{"compound": "WTi₂Ru₅", "space_group": "Fmm2", "method": "PET-OMAD-S (machine-learned potential)", "atomic volume [Å³ per atom]": 14.1}